Calculated properties

According to r2SCAN+rVV10, a free-standing (110) film of 8 cation layers cut from cubic (fluorite, Fm-3m) CeO2 (in-plane lattice relaxed, with areas as cut, bare) (remark: not checked against measurements; the k-mesh can miss a band edge) has a mean IE of the two faces of 5.25 eV, an electron affinity averaged over both surfaces of 3.33 eV and a calculated band gap (counting any surface states) of 1.92 eV. At the harmonic transition-state theory on optB88-vdW//rev-vdW-DF2 level, dissociation of adsorbed WF₃ into WF₂* and F* on Si-terminated t-WSi₂(112) (tetragonal) (remark: the same calculation in rev-vdW-DF2 missed its lab check on barriers; further bonds break past the saddle) shows a log10 of the forward rate coefficient in s⁻¹ at 200 °C of 12.6, a log10 of the forward rate coefficient in s⁻¹ at 300 °C of 12.6, a log10 of the forward rate coefficient in s⁻¹ at 400 °C of 12.7 and a log10 k_b (s⁻¹ per site, unit coverages) at 300 °C of 0.0. At the DD-r2SCAN + one-dimensional multiphonon theory with HSE06 coupling level, Cr on Zr's site in monoclinic ZrO2 [P21/c] (net spin 3 μB at charge -1 and 4 μB at charge -2) (remark: one vibration describes it poorly; such values missed their lab check badly, and real capture can be far faster) shows a direct MPE electron capture cross section at 300 K (initial charge -1) of 3e-17 cm². At the PBE0-D3(BJ)//ωB97X-D3(BJ) level, the gas-phase ion-pair formation e⁻ + n-C6H14 → nBu⁺ (rearranged) + C2H5⁻ + e⁻ (parent molecule: hexane) (remark: not checked against measurements) shows a thermodynamic threshold energy at 0 K of 11.01 eV. At the r2SCAN+rVV10 level, a free-standing (111) film of 5 cation layers cut from non-polar orthorhombic (Pbcn) Hf0.5Zr0.5O2 (indexed on a 4.9 × 5.7 × 5.2 Å cell, Hf and Zr in alternate planes, at +3% biaxial strain, bare) (remark: not checked against measurements; it may have no barrier to the lower form; only metastable) shows a σ_surf along the 7.40 Å cell vector (tension-positive convention) of 0.95 N/m, a surface stress perpendicular to the 7.40 Å cell edge (tensile positive) of 0.88 N/m and an absolute off-diagonal component of the surface stress tensor, with one axis along the 7.40 Å cell edge of 0.60 N/m. At the rev-vdW-DF2//r2SCAN+rVV10 level, the reaction Ru(dmbd)(CO)3 → Ru(dmbd)(CO)2* + CO* (Ru(dmbd)(CO)3 = tricarbonyl(2,3-dimethylbutadiene)ruthenium) at a full inhibitor layer of trimethoxy(propyl)silane (bound by Si(nPr)(OMe)3 → SiC5H13O2* + CH3O*; 1.7 per nm²) on clean TiN(100) surface (1.78 nm² cell) (remark: not checked against measurements; an unconfirmed saddle) shows an E_TS − E(separated reactants) of 1.16 eV and a transition-state destabilization by the inhibitor (positive if raised), inhibited minus uninhibited surface at their respective best sites of 1.72 eV. At the transition-state theory on HSE06-D3(BJ)//r2SCAN+rVV10 level, the reaction C5H13O3Si* + H* → C5H14O3Si at a full inhibitor layer of trimethoxy(propyl)silane (bound by Si(nPr)(OMe)3 + H* → SiC5H13O2* + CH4O; 2.8 per nm²) on a-SiO₂ with an OH site density of 4.1 sites/nm² (1.45 nm² cell) (remark: r2SCAN+rVV10 missed its lab check on layers' densities and losses; a higher saddle may lie on the way; one patch of a glass that a learned potential made; the slab has a lower form; with estimated vibrations) shows a lg(k_forward/s⁻¹) at 250 °C of -22.0. According to ωB97M-V//ωB97X-D3(BJ), gaseous CrBr⁺ (cation of: chromium monobromide) has a ground state multiplicity M of 5. According to transition-state theory on ωB97M-V//PBE0-D3(BJ), the gas-phase reaction HfCl3(NHEt) → HfHCl3 + HN=CHMe (remark: not checked against measurements; the saddle lies below the separated products) has a log10 of the high-pressure-limit rate constant in s⁻¹ at 200 °C of -5.7, a log10 of the high-pressure-limit rate constant in s⁻¹ at 300 °C of -2.4 and a log10 of the high-pressure-limit rate constant in s⁻¹ at 400 °C of -0.1. According to HSE, a vacancy of As in zinc-blende GaAs [F-43m] (charge 0, spin 1/2, about Cs symmetry) (remark: this charge is never the stable one) has a total spin-up minus spin-down population of the As atoms of 0.33 electrons and a total spin-up minus spin-down population of the Ga atoms of 0.67 electrons. According to rev-vdW-DF2, Ta(HF)(NH)F₂/ε-TaN(101̄1) (N-terminated surface) (remark: this method missed its lab check; some starts fell apart, so it may be short-lived) has a formation energy (reference phases: Ta(s), HF(g), NH₃(g), H₂(g)) of -5.79 eV. According to ωB97M-V/SMD//B3LYP-D4, the aqueous reaction H2O2 + Te(GeH3)(GeH2OH) → H2O + Te(GeH3)(OGeH2OH) (undissociated molecules at 1 mol/L in pure water, no explicit solvent) (remark: checked against only a few measurements) has a free energy of reaction ΔG_r (T = 25 °C) of -234.6 kJ/mol and a reaction energy (electronic, no ZPE or thermal corrections) of -248.2 kJ/mol. At the rev-vdW-DF2 level, *MoHO₂Cl + *H → *MoO₂Cl + *H₂ on Mo(110) shows a breaking Mo-H bond distance at the TS of 2.87 Å, a H–H distance of the newly forming bond in the transition structure of 1.13 Å, a rigid-slab imaginary frequency at the first-order saddle point, given as a positive number of 816 1/cm, a net charge on the adsorbate at the saddle point (Bader partitioning) of -2.37 e and a change in forward activation energy on including zero-point energy of -0.08 eV. According to r²SCAN, oxygen vacancy with incorporated nitrogen near the interface between amorphous Al₂O₃ and the amorphous InGaZnO₄ beneath it (1.5 Å into the amorphous InGaZnO4 from interface 1) (remark: one site in one model; a metastable level in HSE06; the glass itself may hold the carrier; the same calculation in HSE06 missed its lab check) has a Fermi level above the amorphous InGaZnO₄ VBM at which charge states +1 and 0 have equal formation energy of 1.25 eV. According to PBE0-D3(BJ)/SMD//B3LYP-D4, the aqueous cleavage of the Si-Si bond of Si(SiH3)2(OH)-SiH3 (a cluster model of silicon) by HO2⁻ (keeping its O-O bond) (3 further explicit waters, etchant at 1 mol/L, associative path) (remark: this method missed its lab check) has a Gibbs free energy of the reactant complex relative to the separated reactants at 25 °C of -19.3 kJ/mol, an activation free energy from the separated reactants to the first transition state (Si–O bond formation) at 25 °C of 24.1 kJ/mol, a relative free energy ΔG of the adduct IM1 at 25 °C (separated reactants taken as zero) of 7.3 kJ/mol, a G(TS2) − G(separated reactants) for the Si–Si bond-breaking step at 25 °C of 42.4 kJ/mol, a second-intermediate free energy referenced to the free reactants (bond broken, entering group bonded to the centre, 25 °C) of 23.7 kJ/mol and a ΔG(separated reactants → H-transfer TS3) at 25 °C of 23.1 kJ/mol. According to r2SCAN on HSE06 geometries, interstitial C in diamond cubic Si [Fd-3m] (charge -1, spin 1/2, about Cs symmetry, nucleus: Si with 4 Si at 2.33 to 2.36 Å, 5.49 Å from the atom with the most spin, mean of 2 alike) (remark: the isotropic part lacks core polarization) has a Fermi-contact hyperfine coupling a for silicon-29 of -20.5 MHz and an anisotropic part b of the silicon-29 hyperfine interaction (where A∥ = a + 2b) of -0.79 MHz. According to DD-RSH-CAM, interstitial N in zinc-blende InP [F-43m] (remark: a lower state may be missing; this method missed its lab check on levels) has a zero-phonon line (ZPL) for electron capture at q = +1 of 0.87 eV, a lattice reorganization energy λ (e⁻ capture, initial q = +1) of 0.85 eV, an avg. phonon energy (e⁻ capture at q = +1) of 12 meV, a lower bound on the HR factor for electron capture at charge +1 of 68.4 and a classical NMP barrier (e⁻ capture, initial charge state +1) of 0.00 eV. At the HSE level, a vacancy of O next to a vacancy of O in HfSiO4 [I41/amd] (charge -1, spin 1/2, about C1 symmetry, nucleus: Si with 3 O at 1.68 to 1.70 Å, 2.75 Å from the atom with the most spin) (remark: this charge is never the stable one; the isotropic part lacks core polarization) shows a Fermi-contact hyperfine coupling a for silicon-29 of -6.03 MHz and an anisotropic part b of the silicon-29 hyperfine interaction (where A∥ = a + 2b) of -6.30 MHz. According to rev-vdW-DF2, dissociation of adsorbed AlHBr₂ into AlBr₂* and H* on Al-terminated Al₃Ti(110) (remark: this method missed its lab check) has an E_a from the adsorbed reactant of 0.40 eV and an apparent activation energy relative to the gas-phase reactant of -1.72 eV. According to RPBE on rescaled rev-vdW-DF2 geometries, a substitutional Si atom in the top layer of Rh(111) (remark: the same calculation in rev-vdW-DF2 missed its lab check on pure metals) has an E_sub (Si replacing Rh, solid Si and Rh as references) of -1.72 eV and a solute segregation energy (zero at the corresponding site 4.3 Å deep, negative where this site is more stable) of -0.57 eV. At the ωB97M-V//ωB97X-D3(BJ) level, the gas-phase dissociation MgFCl⁻ → MgF + Cl⁻ (remark: not checked against measurements) shows a fragmentation energy at 0 K of 2.00 eV. At the CCSD(T)//PBE0-D3(BJ) level, the gas-phase reaction Al3H3(CH3)6 → 3 AlH(CH3)2 (remark: not checked against measurements) shows a ΔH_298 of dissociation of 243.4 kJ/mol. At the HSE06 on r2SCAN geometries level, an H atom (neighbours In at 1.87 Å (which has 5 O), In at 1.92 Å (5 O); nearest O at 2.31 and 2.58 Å) at an O vacancy holding one H (charge 0; as H on metal; the missing O was bonded to 4 In; nearest metals In at 1.9 Å, In at 2.0 Å, In at 2.4 Å, In at 3.8 Å and In at 3.8 Å) in amorphous In-Ga-O with In:Ga = 3:1 (remark: a learned potential made the glass; it may ionize in a larger cell; this form is never the stable one in HSE06) shows a s-like net spin within the atom's PAW radius of 0.005 electrons. According to transition-state theory on CCSD(T)//PBE0-D3(BJ), the gas-phase reaction Ga(vinyl)Cl2 → GaHCl2 + C2H2 (remark: not checked against measurements) has a log10 of the high-pressure-limit rate constant in s⁻¹ at 200 °C of -15.1, a log10 of the high-pressure-limit rate constant in s⁻¹ at 300 °C of -10.1 and a log10 of the high-pressure-limit rate constant in s⁻¹ at 400 °C of -6.6. According to HSE06 on r2SCAN geometries, an In atom (neighbours O at 2.06, 2.10, 2.10, 2.28 and 2.36 Å; nearest metal Ga at 2.96 Å; 2.15 Å from the defect) at an O vacancy (charge +1; the missing O was bonded to 2 In and 1 Ga; nearest metals Ga at 1.9 Å, In at 2.1 Å, In at 3.0 Å, Ga at 3.7 Å and Ga at 3.7 Å) in amorphous InGaZnO4 (remark: not checked against measurements; a learned potential made the glass; it may ionize in a larger cell; this method's Ga and In couplings were 30 to 70% too small in two measured radicals; the isotropic part lacks core polarization; this form is never the stable one in HSE06) has a ¹¹⁵In Fermi contact hyperfine coupling of 697 MHz, a ¹¹⁵In A-tensor principal value (smallest by absolute value) of 661 MHz, a principal value of A(¹¹⁵In) with the second-largest magnitude of 665 MHz and a largest-magnitude principal value of the ¹¹⁵In hyperfine tensor of 764 MHz. According to r2SCAN on HSE06 geometries, v_O in rutile TiO₂ (charge 0, spin 1, about C1 symmetry, nucleus: Ti with 6 O at 2.00 to 2.03 Å, with the most spin) (remark: not checked against measurements) has a ⁴⁷Ti quadrupolar coupling constant of 17.7 MHz. At the LAK on r2SCAN geometries level, GaN (space group P6_3mc) doped with 6.1×10²⁰ cm⁻³ of Ge replacing 1.39% of the Ga atoms (periodic array of neutral dopants, at the undoped r2SCAN lattice, no spin-orbit coupling) (remark: the same calculation in HSE06 missed its lab check) shows a Fermi energy measured from the top of the valence band of 3.591 eV, an increase in the optical absorption threshold energy of 1.012 eV, an electron conductivity effective mass of 0.373 m_e and a ħω_p of 1.50 eV. According to RPBE, the coincidence interface of C54 TiSi2(001) with Ti-terminated TiN(111) (matched at 7:19 surface cells, rotated by 4.2°, TiN strained by -3.1% and -3.6%, with a the shortest axis and c the longest) (remark: the same calculation in r2SCAN missed its lab check; an idealized interface; the partner is strained, as a thick film wouldn't be; the interface was relaxed in a higher electronic state; its electronic or magnetic state is unsure) has an interfacial work of adhesion of 3.44 J m⁻². According to r²SCAN, interstitial H in a heterostructure of monoclinic HfO₂(001) between TiN(111) electrodes (0.9 Å from the electrode's outer plane at interface 1, 6.3×10¹³ per cm²) (remark: one site in one model; not checked against measurements) has an E_form (E_F = electrode Fermi level, μ referenced to molecular H₂) of -0.67 eV. At the transition-state theory on rev-vdW-DF2//r2SCAN+rVV10 level, the etch step HF(g) → F (on 1 Al) + H (on 1 Al and 2 Ni) (HF breaking its H-F bond) on clean NiAl(110) surface (0.92 nm² cell) (remark: not checked against measurements) shows a lg(r/s⁻¹) per free surface site at 600 °C, starting from the gas at a pressure of 1 Torr of 4.7. At the binary-encounter-Bethe (BEB) theory on Hartree-Fock orbitals with an ωB97M-V threshold level, gaseous SrF2 (name: strontium difluoride) (remark: not checked against measurements) shows a total cross section for ionization by electron impact at 100 eV of 5.63 Å², a total cross section for ionization by electron impact at 200 eV of 4.87 Å², a total cross section for ionization by electron impact at 500 eV of 3.08 Å² and a total cross section for ionization by electron impact at 1000 eV of 1.93 Å². According to RPBE ΔSCF on r2SCAN+rVV10 geometries, an N atom (bonded to 2 C and Hf) of intact adsorbed HfCp(NMe2)3 on bare RuAl(110) (coverage 1.00 per nm²) (remark: its lab check passed, but had no case like this; partly dissociated, with a bond stretched by over 18%; at best metastable, as a reacted form is lower; the hole is probably overscreened in this small cell; a charge-transfer final state, so the main line may lie higher) has a N 1s core-electron binding energy (CEBE) from E_F on a scale anchored to one measured line of 397.89 eV.